According to LAK on r²SCAN geometries, a Ga atom (bonded to 4 O; 2.12 Å from the defect) at an O vacancy (charge +2; the missing O was bonded to 2 In, 1 Ga and 1 Zn; nearest metals Ga at 2.1 Å, In at 2.2 Å, In at 2.7 Å, Zn at 2.9 Å and Ga at 3.1 Å) in a-InGaZnO4 (low density, 4.75 g/cc) (remark: such values missed their lab check; a learned potential made the glass; includes a lasting rearrangement of the glass) has a ⁷¹Ga quadrupole coupling constant (C_Q) of 17.6 MHz. At the LAK on r²SCAN geometries level, a Ga atom (bonded to 4 O; to 5 O without the defect; 3.24 Å from the defect) at interstitial H (charge -1; as H on metal; nearest metals Ga at 1.6 Å, Ga at 2.1 Å, Ga at 2.9 Å, Zn at 3.1 Å and Zn at 3.2 Å) in amorphous ternary oxide containing gallium and zinc in a mole ratio of 2 to 1 (remark: such values missed their lab check; a learned potential made the glass; usually not the lowest form at this charge; includes a lasting rearrangement of the glass) shows a ⁷¹Ga quadrupole coupling constant (C_Q) of -25.0 MHz. According to HSE06 on r²SCAN geometries, a Ga atom (bonded to 4 O; 3.74 Å from the defect) at interstitial H (charge +1; as a hydroxyl; nearest metals Ga at 2.4 Å, Ga at 2.5 Å, Ga at 2.7 Å, Ga at 3.1 Å and Ga at 3.3 Å) in a-Ga2O3 (remark: such values missed their lab check; a learned potential made the glass; includes a lasting rearrangement of the glass; the sign means little, as η is near 1) has a ⁷¹Ga quadrupole coupling constant (C_Q) of 21.0 MHz. At the HSE06 on r²SCAN geometries level, a Ga atom (bonded to 4 O; 2.91 Å from the defect) at interstitial H (charge +1; as a hydroxyl; nearest metals In at 2.5 Å, Zn at 2.5 Å, Zn at 2.5 Å, Ga at 2.9 Å and In at 3.2 Å) in amorphous 1:1:2 indium-gallium-zinc oxide (remark: such values missed their lab check; a learned potential made the glass) shows a ⁷¹Ga quadrupole coupling constant (C_Q) of -13.6 MHz. At the HSE06 on r²SCAN geometries level, a Ga atom (bonded to 4 O; 2.54 Å from the defect) at interstitial H (charge -1; as H on metal; nearest metals In at 1.8 Å, In at 2.1 Å, Zn at 2.5 Å, Ga at 2.5 Å and Zn at 3.2 Å) in amorphous 4:2:3 indium-gallium-zinc oxide (remark: such values missed their lab check; a learned potential made the glass; usually not the lowest form at this charge) shows a ⁷¹Ga quadrupole coupling constant (C_Q) of 24.8 MHz. According to DFT (r2SCAN), a Ga atom (bonded to 4 O; 2.54 Å from the defect) at interstitial H (charge +1; as a hydroxyl; nearest metals Ga at 2.3 Å, Zn at 2.5 Å, Ga at 2.5 Å, Ga at 2.5 Å and Zn at 2.8 Å) in amorphous 1:4:1 indium-gallium-zinc oxide (remark: such values missed their lab check; a learned potential made the glass) has a ⁷¹Ga quadrupole coupling constant (C_Q) of 16.1 MHz and an asymmetry parameter η of the electric field gradient tensor of 0.42. At the HSE06 on r²SCAN geometries level, a Ga atom (bonded to 4 O; 3.69 Å from the defect) at interstitial H (charge -1; as H on metal; nearest metals Zn at 1.6 Å, Zn at 1.7 Å, Zn at 2.2 Å, Zn at 2.8 Å and Zn at 3.2 Å) in amorphous ternary oxide containing gallium and zinc in a mole ratio of 1 to 5 (remark: such values missed their lab check; a learned potential made the glass; usually not the lowest form at this charge; includes a lasting rearrangement of the glass) shows a ⁷¹Ga quadrupole coupling constant (C_Q) of 18.4 MHz. At the DFT (r2SCAN) level, a Ga atom (bonded to 6 O; to 4 O without the defect; 3.80 Å from the defect) at interstitial H (charge -1; as H on metal; nearest metals In at 1.7 Å, Zn at 1.9 Å, Ga at 2.3 Å, Ga at 2.9 Å and In at 3.3 Å) in amorphous 1:3:2 indium-gallium-zinc oxide (remark: such values missed their lab check; a learned potential made the glass; usually not the lowest form at this charge) shows a ⁷¹Ga quadrupole coupling constant (C_Q) of 26.1 MHz and an asymmetry parameter η of the electric field gradient tensor of 0.76.